[r2SCAN+rVV10] monoclinic Mg3BiAs2P (Cm, monoclinic): magnetic moment = 0.00 μB per atom
[r²SCAN] FeRhAl2 (Pmmn), (111) surface: work function = 4.76 eV